Crystal, Symmetry, Functional, Result
Cs2MoF7, "C2/c, monoclinic", r2SCAN+U, shortest Mo–F distance 1.91 angstrom; shortest Cs–F distance 2.88 angstrom
C15H8ClNO2, P-1, r2SCAN+rVV10, shortest C–H distance 1.08 angstrom; shortest C–O distance 1.23 angstrom; nearest-neighbour C–C distance 1.35 angstrom; shortest C–N distance 1.38 angstrom; shortest C–Cl distance 1.74 angstrom